Calculated properties

At the PBEsol level, VTa4NbC6 (space group P3m1) (remark: without LO-TO splitting) shows a top zone-centre optical mode of 691 cm^-1.

At the PBEsol level, GaAl5P3Sb3 (space group Pmm2) (remark: without LO-TO splitting) shows a top zone-centre optical mode of 414 cm^-1.